At the HSE level, the (010) surface plane of BaAu2SnS4 (space group #23) (thickness t = 7.7 Å) shows a calculated band gap of 2.9 eV. At the HSE level, the (010) surface plane of LaYFe2CGe2 (space group #8) (thickness t = 6.0 Å) shows a calculated band gap of 0.0 eV. At the r²SCAN+D3(BJ)-ATM level, a sheet of HfZrS2Se2 (space group P21/m) (4 layers) (remark: doubtful: the k-points may have missed a band edge, or a crossing of bands) shows a calculated band gap of 1.0 eV. According to HISS, the (001) surface plane of RbLiBr2 (space group #129) (thickness t = 9.6 Å) has a calculated band gap of 5.5 eV.